Calculations on a neutral Ru vacancy in RuCoAl (space group F-43m) (24-atom cell) with PBEsol yield a near-Fermi-level density of states (DOS, window half-width ≈ 0.4 eV) of 1.164 states/eV per atom, a spin polarization near the Fermi level of 2.77 %, a total spin magnetic moment of the cell of 3.67 μ_B and a highest spin magnetic moment among all atomic sites of 1.376 μ_B.